DFT results

Q: What does HSE06 on r2SCAN geometries give for an O atom (bonded to 1 In, 1 Ga and 1 Zn; 3.10 Å from the defect) at an O vacancy holding one H (charge -1; as H on metal; the missing O was bonded to 2 In and 1 Zn; nearest metals In at 1.8 Å, In at 1.8 Å, Zn at 2.0 Å, Ga at 3.0 Å and Ga at 3.4 Å) in a-InGaZnO4 (cooling rate 3 K/ps) (remark: such values missed their lab check; a learned potential made the glass; metals trap two of the electrons, and in HSE06 such forms are almost never as stable as charge +1)?
A: The electric quadrupole coupling constant C_Q of the O-17 nucleus is 4.21 MHz.

Q: What does scalar-relativistic PBE0 give for a free pair of neutral chromium and tin atoms (ΔE = E_pair − ΣE_atom, lowest electronic state identified) (remark: not checked against measurements)?
A: The pair potential V(r) at r = 0.7 Å is 604.0 eV, the pair potential V(r) at r = 0.8 Å is 369.7 eV, the pair potential V(r) at r = 0.9 Å is 239.5 eV, the pair potential V(r) at r = 1 Å is 159.7 eV, the pair potential V(r) at r = 1.1 Å is 106.5 eV and the pair potential V(r) at r = 1.2 Å is 70.91 eV.

Q: What does transition-state theory on r2SCAN+rVV10 give for the Rh monomer at an A step (square microfacet) on Ir(111) (remark: this method missed its lab check on barriers)?
A: The jump rate per path over the step edge to the lower terrace at 25 °C is 1500 s⁻¹, the jump rate per path over the step edge to the lower terrace at 100 °C is 110000 s⁻¹, the jump rate per path over the step edge to the lower terrace at 250 °C is 1.4e+07 s⁻¹ and the jump rate per path over the step edge to the lower terrace at 400 °C is 2e+08 s⁻¹.

Task: estimate the r2SCAN+rVV10 result for atomic F adsorbed on α-cristobalite SiO2(101) with 4.9 Si-CH3 per nm² (coverage 0.61 per nm²) (remark: at best metastable, as a reacted form is lower in r2SCAN+rVV10; a bond of the surface opens).
Answer: adsorbate charge state from Bader charge analysis (net charge, electron gain negative) -0.88 e, adsorption-induced change in vacuum level, ΔE_vac 0.19 eV and magnitude of the net Hirshfeld spin moment on the adsorbate 0.00 μ_B

Task: estimate the a mean-field microkinetic model on r2SCAN+rVV10//rev-vdW-DF2 (worse than guessing on published processes) result for the thermal ALD cycle NiCl2 → purge → SiH3Cl → purge for NiSi on the Ni/Si-terminated (111) surface of NiSi (doses: 10 Pa for 2 s then 100 Pa for 10 s, with 5 s purges) (remark: this model missed its lab check; growth from the precursor alone may be false; some by-products' volatility is assumed; no growth of NiSi, with solid NiCl2 favoured; that may be false, as this functional puts deposition too far uphill; not yet steady).
Answer: net growth per cycle (GPC) of Ni at 200 °C 0.0072 atoms/nm² and net growth per cycle (GPC) of Si at 200 °C 0.00 atoms/nm²

Task: estimate the RPBE//rev-vdW-DF2 result for bond scission in CH3NH* giving CH3* and NH* on C49-TiSi2(021) terminated by Si atoms (lattice constants a < c < b).
Answer: activation energy from the adsorbed reactant 2.27 eV

Q: What does transition-state theory on r2SCAN+rVV10 give for the reaction N-H* + Hf(MeCp)2Me2 → N-Hf(MeCp)2Me* + CH4 (Hf(MeCp)2Me2 = dimethylbis(methylcyclopentadienyl)hafnium) at a full inhibitor layer of acetic acid (bound by AcOH + NH2* → C2H3O2* + NH3; 4.3 per nm²), less one molecule per cell, on a-Si3N4 with 4.3 NH2/nm² and 4.3 NH/nm² (in-plane cell area 1.16 nm², pressure of the gas 10 Pa) (remark: not checked against measurements; crowded by its periodic images; its edge-sharing tetrahedra may be unusually reactive; one patch of a glass that a learned potential made; the slab has a lower form; with estimated vibrations)?
A: The log10(r_net / s⁻¹) per site at 150 °C, competing reactions neglected is -14.0, the log10(r_net / s⁻¹) per site at 250 °C, competing reactions neglected is -11.9 and the log10(r_net / s⁻¹) per site at 350 °C, competing reactions neglected is -10.3.

Q: What does rev-vdW-DF2//r2SCAN+rVV10 give for HCOOH adsorbate on a bare m-ZrO2(-111) slab (coverage 0.75 per nm², reacted: split into CHO2 (on Zr) and H (on O), 1 O-H bond opened) (remark: other products may be lower)?
A: The adsorption energy of the reacted state relative to the gas-phase molecule (negative if exothermic) is -2.41 eV.

Q: What does r2SCAN with HSE06 band edges give for substitutional Mg on the Ga site (MgGa) in wurtzite gallium(III) nitride in P63mc (remark: a further charge may be stable; this method missed its lab check)?
A: The highest stable defect charge state is 0.00 e and the q_min (lowest stable charge state) is -1 e.

Q: What does r2SCAN with HSE06 band edges give for an interstitial W atom (W(i)) in hafnium orthosilicate in I41/amd (remark: a lower state may be missing; an unsure finite-size correction; such peaks were too low in GaN)?
A: The emission peak energy for radiative electron capture in charge state +3 is 3.18 eV.

Q: What does rev-vdW-DF2 with spin-orbit coupling give for 4-layer MoSe2 with AbA BcB AbA BcB stacking (stacking listed bottom to top, anions in uppercase, symmetric dual-gate doping, electronic temperature 300 K, fixed atomic positions) (remark: not checked against measurements)?
A: The fraction of the doped electrons in layer 3 from the bottom at n = 1×10¹³ cm⁻² is 0.37, the fraction of the doped electrons in layer 4 from the bottom at n = 1×10¹³ cm⁻² is 0.15, the fraction of the doped electrons in layer 1 from the bottom at n = 3×10¹³ cm⁻² is 0.23, the fraction of the doped electrons in layer 2 from the bottom at n = 3×10¹³ cm⁻² is 0.26, the fraction of the doped electrons in layer 3 from the bottom at n = 3×10¹³ cm⁻² is 0.32 and the fraction of the doped electrons in layer 4 from the bottom at n = 3×10¹³ cm⁻² is 0.19.

Task: estimate the r2SCAN+rVV10//rev-vdW-DF2 result for the reaction cyclo[C(CH(CH2)2)CHCC(CH3)(O)CHCH]* → cyclo[C(CH(CH2)2)CCHC(CH3)(O)CCH]* + H* on Ru(10-15) (remark: not checked against measurements).
Answer: ΔE of reaction with adsorbates at infinite separation -0.02 eV

Task: estimate the PBEsol ΔSCF on r2SCAN+rVV10 geometries result for a Cl atom (bonded to Hf of the surface) of reacted MoO2Cl2 (split into ClMoO2 (on Hf and O) and Cl (on Hf)) on amorphous HfO2 with 6.7 F per nm² (coverage 0.84 per nm²) (remark: not checked against measurements; one small patch, and a learned potential made the glass; the surface is metastable, as it has a lower form; other products may be lower).
Answer: chemical shift ΔE_b of the chlorine 2p3/2 binding energy relative to chlorine bonded to molybdenum in MoO2Cl2 vapour -3.02 eV

Q: What does scalar-relativistic MP2 give for a free pair of neutral nickel and lanthanum atoms (ΔE = E_pair − ΣE_atom, lowest electronic state identified) (remark: not checked against measurements)?
A: The pair potential V(r) at r = 0.45 Å is 3119.4 eV, the pair potential V(r) at r = 0.5 Å is 2223.1 eV, the pair potential V(r) at r = 0.6 Å is 1216.5 eV, the pair potential V(r) at r = 0.7 Å is 705.5 eV, the pair potential V(r) at r = 0.8 Å is 413.1 eV and the pair potential V(r) at r = 0.9 Å is 240.3 eV.

Q: What does r²SCAN give for an H atom (neighbours Zn at 1.71 Å (which has 3 O), Zn at 1.72 Å (2 O); nearest O at 2.68 and 2.86 Å) at an O vacancy holding two H (charge 0; as two H on metals; the missing O was bonded to 1 Ga and 3 Zn; nearest metals Zn at 1.6 Å, Ga at 1.9 Å, Zn at 1.9 Å, Zn at 3.0 Å and Zn at 3.2 Å) in amorphous Ga-Zn oxide (Ga:Zn = 1:2) (remark: such values missed their lab check, which had only other elements; a learned potential made the glass)?
A: The quadrupolar coupling C_Q(²H) is 0.042 MHz and the quadrupolar asymmetry parameter η_Q is 0.77.

Q: What does RPBE give for a single Cu adatom on Cu(100) with Ge in a quarter of its top layer (remark: the same calculation in r2SCAN+rVV10 missed its lab check on metal adatoms; the added element's arrangement is assumed)?
A: The adsorption energy referenced to the isolated gas-phase atom (negative if bound) is -2.324 eV.